Task: estimate the scalar-relativistic MP2 result for an isolated neutral Co–Rb atom pair (lowest electronic state found, relative to the separate atoms) (remark: not checked against measurements).
Answer: potential energy of interaction with the atoms 0.8 Å apart 298.1 eV, potential energy of interaction with the atoms 0.9 Å apart 172.0 eV, potential energy of interaction with the atoms 1 Å apart 102.4 eV, potential energy of interaction with the atoms 1.1 Å apart 61.90 eV, potential energy of interaction with the atoms 1.2 Å apart 37.19 eV and potential energy of interaction with the atoms 2 Å apart 0.285 eV

Task: estimate the scalar-relativistic Hartree-Fock result for an isolated neutral He–Li atom pair (lowest electronic state found, relative to the separate atoms) (remark: not checked against measurements).
Answer: potential energy of interaction with the atoms 1.2 Å apart 1.482 eV, potential energy of interaction with the atoms 1.3 Å apart 1.022 eV, potential energy of interaction with the atoms 1.4 Å apart 0.742 eV, potential energy of interaction with the atoms 1.5 Å apart 0.571 eV, potential energy of interaction with the atoms 1.6 Å apart 0.464 eV and potential energy of interaction with the atoms 1.8 Å apart 0.346 eV

Task: estimate the scalar-relativistic PBE0 result for an isolated neutral Fe–Tc atom pair (lowest electronic state found, relative to the separate atoms) (remark: not checked against measurements).
Answer: potential energy of interaction with the atoms 1.2 Å apart 32.67 eV, potential energy of interaction with the atoms 1.3 Å apart 17.89 eV, potential energy of interaction with the atoms 1.4 Å apart 9.391 eV, potential energy of interaction with the atoms 1.5 Å apart 4.770 eV, potential energy of interaction with the atoms 1.6 Å apart 2.458 eV and potential energy of interaction with the atoms 1.8 Å apart 0.557 eV

Task: estimate the scalar-relativistic ωB97M-V result for an isolated neutral Cl–Kr atom pair (lowest electronic state found, relative to the separate atoms) (remark: not checked against measurements).
Answer: potential energy of interaction with the atoms 0.5 Å apart 1202.5 eV, potential energy of interaction with the atoms 0.6 Å apart 678.1 eV, potential energy of interaction with the atoms 0.7 Å apart 419.9 eV, potential energy of interaction with the atoms 0.8 Å apart 276.5 eV, potential energy of interaction with the atoms 0.9 Å apart 186.3 eV and potential energy of interaction with the atoms 1 Å apart 125.6 eV

Task: estimate the scalar-relativistic r2SCAN result for an isolated neutral Na–Ar atom pair (lowest electronic state found, relative to the separate atoms) (remark: not checked against measurements).
Answer: potential energy of interaction with the atoms 0.9 Å apart 80.30 eV, potential energy of interaction with the atoms 1 Å apart 57.37 eV, potential energy of interaction with the atoms 1.1 Å apart 41.90 eV, potential energy of interaction with the atoms 1.2 Å apart 30.38 eV, potential energy of interaction with the atoms 1.3 Å apart 21.58 eV and potential energy of interaction with the atoms 1.4 Å apart 15.05 eV

Task: estimate the scalar-relativistic CCSD(T) result for an isolated pair of neutral Cl and Cd atoms (lowest electronic state found, relative to the separate atoms) (remark: not checked against measurements; the basis may hold a barely bound electron too tightly).
Answer: potential energy of interaction with the atoms 0.45 Å apart 2002.0 eV

Task: estimate the scalar-relativistic LDA result for an isolated neutral Cr–Sr atom pair (lowest electronic state found, relative to the separate atoms) (remark: not checked against measurements).
Answer: potential energy of interaction with the atoms 2 Å apart 1.277 eV, potential energy of interaction with the atoms 2.2 Å apart 0.574 eV, potential energy of interaction with the atoms 2.4 Å apart 0.023 eV, potential energy of interaction with the atoms 2.6 Å apart -0.494 eV and potential energy of interaction with the atoms 2.8 Å apart -0.758 eV

Task: estimate the scalar-relativistic Hartree-Fock result for an isolated neutral O–Mn atom pair (lowest electronic state found, relative to the separate atoms) (remark: not checked against measurements).
Answer: potential energy of interaction with the atoms 0.125 Å apart 9833.6 eV, potential energy of interaction with the atoms 0.15 Å apart 7148.5 eV, potential energy of interaction with the atoms 0.2 Å apart 4082.5 eV, potential energy of interaction with the atoms 0.25 Å apart 2523.4 eV, potential energy of interaction with the atoms 0.3 Å apart 1669.2 eV and potential energy of interaction with the atoms 0.35 Å apart 1165.0 eV

Task: estimate the scalar-relativistic LDA result for an isolated neutral Re–Bi atom pair (lowest electronic state found, relative to the separate atoms) (remark: not checked against measurements; lacks spin-orbit coupling, which matters here).
Answer: potential energy of interaction with the atoms 2 Å apart 0.507 eV, potential energy of interaction with the atoms 2.2 Å apart -2.546 eV and potential energy of interaction with the atoms 2.4 Å apart -3.288 eV

Q: What does scalar-relativistic Hartree-Fock give for an isolated neutral Se–Rb atom pair (lowest electronic state found, relative to the separate atoms) (remark: not checked against measurements)?
A: The potential energy of interaction with the atoms 2.2 Å apart is 1.581 eV and the potential energy of interaction with the atoms 2.4 Å apart is -0.010 eV.

Task: estimate the scalar-relativistic ωB97M-V result for an isolated neutral Si–Xe atom pair (lowest electronic state found, relative to the separate atoms) (remark: not checked against measurements).
Answer: potential energy of interaction with the atoms 1.2 Å apart 73.09 eV, potential energy of interaction with the atoms 1.3 Å apart 51.81 eV, potential energy of interaction with the atoms 1.4 Å apart 36.41 eV, potential energy of interaction with the atoms 1.5 Å apart 25.36 eV, potential energy of interaction with the atoms 1.6 Å apart 17.55 eV and potential energy of interaction with the atoms 1.8 Å apart 8.280 eV

Q: What does scalar-relativistic PBE0 give for an isolated neutral Ge–Ba atom pair (lowest electronic state found, relative to the separate atoms) (remark: not checked against measurements)?
A: The potential energy of interaction with the atoms 1.3 Å apart is 62.70 eV, the potential energy of interaction with the atoms 1.4 Å apart is 42.51 eV, the potential energy of interaction with the atoms 1.5 Å apart is 28.59 eV, the potential energy of interaction with the atoms 1.6 Å apart is 19.00 eV, the potential energy of interaction with the atoms 1.8 Å apart is 7.883 eV and the potential energy of interaction with the atoms 2 Å apart is 2.683 eV.

Task: estimate the scalar-relativistic LDA result for an isolated neutral O–Ar atom pair (lowest electronic state found, relative to the separate atoms) (remark: not checked against measurements).
Answer: potential energy of interaction with the atoms 0.8 Å apart 71.24 eV, potential energy of interaction with the atoms 0.9 Å apart 39.15 eV, potential energy of interaction with the atoms 1 Å apart 21.29 eV, potential energy of interaction with the atoms 1.1 Å apart 11.37 eV, potential energy of interaction with the atoms 1.2 Å apart 5.920 eV and potential energy of interaction with the atoms 1.3 Å apart 2.975 eV

Q: What does scalar-relativistic ωB97M-V give for an isolated neutral Al–Pb atom pair (lowest electronic state found, relative to the separate atoms) (remark: not checked against measurements)?
A: The potential energy of interaction with the atoms 0.6 Å apart is 892.9 eV, the potential energy of interaction with the atoms 0.7 Å apart is 539.8 eV, the potential energy of interaction with the atoms 0.8 Å apart is 339.0 eV and the potential energy of interaction with the atoms 0.9 Å apart is 213.3 eV.

Task: estimate the scalar-relativistic ωB97M-V result for an isolated neutral F–Rb atom pair (lowest electronic state found, relative to the separate atoms) (remark: not checked against measurements).
Answer: potential energy of interaction with the atoms 1 Å apart 49.92 eV, potential energy of interaction with the atoms 1.1 Å apart 30.63 eV, potential energy of interaction with the atoms 1.2 Å apart 18.94 eV, potential energy of interaction with the atoms 1.3 Å apart 11.40 eV, potential energy of interaction with the atoms 1.4 Å apart 6.197 eV and potential energy of interaction with the atoms 1.5 Å apart 2.476 eV

Task: estimate the scalar-relativistic LDA result for an isolated neutral Cd–Sb atom pair (lowest electronic state found, relative to the separate atoms) (remark: not checked against measurements).
Answer: potential energy of interaction with the atoms 0.35 Å apart 9132.0 eV, potential energy of interaction with the atoms 0.4 Å apart 6335.1 eV, potential energy of interaction with the atoms 0.45 Å apart 4598.5 eV, potential energy of interaction with the atoms 0.5 Å apart 3422.8 eV, potential energy of interaction with the atoms 0.6 Å apart 1943.1 eV and potential energy of interaction with the atoms 0.7 Å apart 1122.1 eV

Task: estimate the scalar-relativistic MP2 result for an isolated neutral Mg–V atom pair (lowest electronic state found, relative to the separate atoms) (remark: not checked against measurements).
Answer: potential energy of interaction with the atoms 2.2 Å apart 0.511 eV, potential energy of interaction with the atoms 2.4 Å apart -0.015 eV and potential energy of interaction with the atoms 2.6 Å apart -0.242 eV

Task: estimate the scalar-relativistic ωB97M-V result for an isolated pair of neutral Be and Te atoms (lowest electronic state found, relative to the separate atoms) (remark: not checked against measurements).
Answer: potential energy of interaction with the atoms 0.125 Å apart 9499.3 eV, potential energy of interaction with the atoms 0.15 Å apart 6936.7 eV, potential energy of interaction with the atoms 0.2 Å apart 4099.5 eV, potential energy of interaction with the atoms 0.25 Å apart 2589.7 eV, potential energy of interaction with the atoms 0.3 Å apart 1710.0 eV and potential energy of interaction with the atoms 0.35 Å apart 1181.0 eV

Q: What does scalar-relativistic MP2 give for an isolated pair of neutral H and I atoms (lowest electronic state found, relative to the separate atoms) (remark: not checked against measurements)?
A: The potential energy of interaction with the atoms 1.2 Å apart is -0.238 eV and the potential energy of interaction with the atoms 1.3 Å apart is -1.956 eV.

Task: estimate the scalar-relativistic CCSD(T) result for an isolated neutral H–Si atom pair (lowest electronic state found, relative to the separate atoms) (remark: not checked against measurements).
Answer: potential energy of interaction with the atoms 1.2 Å apart -1.857 eV

Q: What does scalar-relativistic r2SCAN give for an isolated neutral Nb–Xe atom pair (lowest electronic state found, relative to the separate atoms) (remark: not checked against measurements)?
A: The potential energy of interaction with the atoms 1.4 Å apart is 62.47 eV, the potential energy of interaction with the atoms 1.5 Å apart is 43.11 eV, the potential energy of interaction with the atoms 1.6 Å apart is 29.72 eV, the potential energy of interaction with the atoms 1.8 Å apart is 13.98 eV, the potential energy of interaction with the atoms 2 Å apart is 6.312 eV and the potential energy of interaction with the atoms 2.2 Å apart is 2.631 eV.

Task: estimate the scalar-relativistic Hartree-Fock result for an isolated neutral P–Sb atom pair (lowest electronic state found, relative to the separate atoms) (remark: not checked against measurements).
Answer: potential energy of interaction with the atoms 0.7 Å apart 515.8 eV, potential energy of interaction with the atoms 0.8 Å apart 314.1 eV, potential energy of interaction with the atoms 0.9 Å apart 197.6 eV, potential energy of interaction with the atoms 1 Å apart 129.2 eV, potential energy of interaction with the atoms 1.1 Å apart 86.99 eV and potential energy of interaction with the atoms 1.2 Å apart 59.38 eV

Q: What does scalar-relativistic r2SCAN give for an isolated neutral Al–Pt atom pair (lowest electronic state found, relative to the separate atoms) (remark: not checked against measurements; lacks spin-orbit coupling, which matters here)?
A: The potential energy of interaction with the atoms 0.9 Å apart is 183.8 eV, the potential energy of interaction with the atoms 1 Å apart is 116.1 eV, the potential energy of interaction with the atoms 1.1 Å apart is 71.75 eV, the potential energy of interaction with the atoms 1.2 Å apart is 43.92 eV, the potential energy of interaction with the atoms 1.3 Å apart is 26.26 eV and the potential energy of interaction with the atoms 1.4 Å apart is 14.89 eV.

Q: What does scalar-relativistic PBE0 give for an isolated neutral Na–Hg atom pair (lowest electronic state found, relative to the separate atoms) (remark: not checked against measurements)?
A: The potential energy of interaction with the atoms 1.2 Å apart is 49.80 eV, the potential energy of interaction with the atoms 1.3 Å apart is 33.25 eV, the potential energy of interaction with the atoms 1.4 Å apart is 22.48 eV, the potential energy of interaction with the atoms 1.5 Å apart is 15.43 eV, the potential energy of interaction with the atoms 1.6 Å apart is 10.74 eV and the potential energy of interaction with the atoms 1.8 Å apart is 5.333 eV.